Calculated properties

Li₂TeI₆ (space group R-3) was studied in r2SCAN+D3(BJ), where its average volume per atom equals 35.0 A^3/atom.
Within MACE-MPA-0 (machine-learned potential), CdHgTe2 (space group I-42d) is found to have an average volume per atom of 36.9 A^3/atom.